Computed values

Calculations on the Mn_Ga–Nᵢ complex in hexagonal GaN (charge 0, spin 5/2, about C1 symmetry, nucleus: Ga with 4 N at 1.92 to 1.96 Å, 3.13 Å from the atom with the most spin) with HSE06 hybrid DFT (remark: a state with opposed spins is lower; not HSE06's ground state; the isotropic part lacks core polarization) yield a principal value of A(⁶⁹Ga) closest to zero of 9.55 MHz, a ⁶⁹Ga principal hyperfine coupling constant (second largest in magnitude) of 10.1 MHz and a largest-magnitude principal value of the ⁶⁹Ga hyperfine tensor of 12.1 MHz.

With HSE06 hybrid DFT, we obtain for the Ga_Hf–V_O complex in HfZrO₄ (Pc) (polar orthorhombic phase, Hf and Zr in alternate (001) planes, charge -2, spin 1/2, on the O site with 2 Hf and 1 Zr at a mean 2.11 Å, about C1 symmetry, nucleus: Ga with 2 O at 1.97 to 2.04 Å, part of the defect, 3.05 Å from the atom with the most spin) (remark: the isotropic part lacks core polarization) a principal value of A(⁶⁹Ga) closest to zero of 612 MHz, a ⁶⁹Ga principal hyperfine coupling constant (second largest in magnitude) of 616 MHz and a largest-magnitude principal value of the ⁶⁹Ga hyperfine tensor of 778 MHz.

With HSE06 hybrid DFT, we obtain for the Ga_Al–Hᵢ complex in α-Al₂O₃ (charge 0, spin 1/2, about C3 symmetry, nucleus: Ga with 1 H at 1.86 Å and 6 O at 1.93 to 2.05 Å, part of the defect, 1.86 Å from the atom with the most spin) (remark: this charge is never the stable one; the isotropic part lacks core polarization) a principal value of A(⁶⁹Ga) closest to zero of -89.8 MHz, a ⁶⁹Ga principal hyperfine coupling constant (second largest in magnitude) of -128 MHz and a largest-magnitude principal value of the ⁶⁹Ga hyperfine tensor of -128 MHz.

With HSE06 hybrid DFT, we obtain for Fe_Ga in beta-Ga₂O₃ (C2/m) (charge -1, spin 2, on the Ga site with 6 O at a mean 2.00 Å, about Cs symmetry, nucleus: Ga with 4 O at 1.81 to 1.87 Å, 3.34 Å from the atom with the most spin, mean of 2 alike) (remark: the isotropic part lacks core polarization) a principal value of A(⁶⁹Ga) closest to zero of 8.11 MHz, a ⁶⁹Ga principal hyperfine coupling constant (second largest in magnitude) of 8.70 MHz and a largest-magnitude principal value of the ⁶⁹Ga hyperfine tensor of 10.2 MHz.

Calculations on the N_As–Se_As complex in ZB GaAs (charge 0, spin 1/2, about Cs symmetry, nucleus: Ga with 1 N at 2.04 Å, 2 As at 2.50 Å and 1 Se at 2.70 Å, with the most spin) with HSE06 hybrid DFT (remark: this charge is never the stable one; the cell is far too small for this state; the isotropic part lacks core polarization) yield a principal value of A(⁶⁹Ga) closest to zero of 1255 MHz, a ⁶⁹Ga principal hyperfine coupling constant (second largest in magnitude) of 1256 MHz and a largest-magnitude principal value of the ⁶⁹Ga hyperfine tensor of 1260 MHz.

With HSE06 hybrid DFT, we obtain for Cu_Ga in zinc-blende GaP (F4̄3m) (charge -1, spin 1/2, about C1 symmetry, nucleus: Ga with 4 P at 2.36 to 2.38 Å, 3.75 Å from the atom with the most spin, mean of 2 alike) (remark: the isotropic part lacks core polarization) a principal value of A(⁶⁹Ga) closest to zero of 18.2 MHz, a ⁶⁹Ga principal hyperfine coupling constant (second largest in magnitude) of 19.2 MHz and a largest-magnitude principal value of the ⁶⁹Ga hyperfine tensor of 37.5 MHz.